Computed values

A sheet of gallium selenide (GaSe) (+1.5% uniaxial strain along the shortest lattice vector) was studied in DFT-LDA, where its electron effective mass equals 0.14 m_e.
Within r²SCAN+rVV10, ordered FeSe0.5Te0.5 (P4mm) is found to have a density of states within about 0.2 eV of the Fermi level of 0.634 states/eV per atom, a mean Fermi velocity of 3.557 10⁵ m/s, a spin polarisation near the Fermi level of 34.76 % and a largest spin moment on one atom of 2.530 μB.
platinum silicide (PtSi) (P6_3mc) was studied in r²SCAN, where its density equals 9.663 g/cm³, its mean distance to the nearest neighbour equals 2.327 Å, its lattice constant a equals 3.572 Å, its lattice constant c equals 6.941 Å and its shortest distance from Pt to another atom equals 2.327 Å. Experimentally, PtSi (orthorhombic, Pnma) has a density of 12.47 g/cm³.
indium carbide (InC) (Fm-3m) was studied in GGA-PBE, where its bulk modulus equals 124 GPa.
ZnCd2S2Se (P3m1) (+0.75% isotropic strain within the (0001) plane) was studied in GGA-PBEsol, where its volume equals 24.2 Å³/atom.
Within GGA-PBE, ordered Sn0.2Si0.8C (I-4m2) is found to have a lattice constant a of 3.187 Å, a lattice constant c of 22.70 Å, a density of 4.193 g/cm³ and a mean distance to the nearest neighbour of 1.934 Å.
Ta2NbW3 (Cmmm) (+1% biaxial strain in the (001) plane) was studied in PET-OMAD-S (machine-learned potential), where its volume equals 16.7 Å³/atom.
ordered In0.2Ga0.4Al0.4As (I-4m2) (+1% isotropic strain within the (001) plane) was studied in SevenNet-l3i5 (machine-learned potential), where its energy relative to the unstrained cell equals 1.309 meV/atom and its mean in-plane stress, positive in tension equals 0.843 GPa.
Within PET-OMAD-S+D3(BJ) (machine-learned potential), ordered In0.5Ga0.5Te (P-6m2) is found to have a bulk modulus of 32 GPa.
V2S5 (Cmmm) was studied in GGA-PBEsol, where its density of states within about 0.2 eV of the Fermi level equals 0.534 states/eV per atom, its spin polarisation near the Fermi level equals 17.74 % and its largest spin moment on one atom equals 0.497 μB.
ordered Ge0.125Si0.875 (R3m) (-1.5% isotropic strain within the (0001) plane) was studied in DFT-LDA (remark: doubtful: the gap is so narrow that the bands may be inverted), where its electron effective mass equals 0.27 m_e.
ordered LiFeP0.25As0.75 (Amm2) was studied in MS2 (remark: doubtful: the result may owe much to the strain of another method's geometry), where its magnetic moment equals 0.20 μB/atom.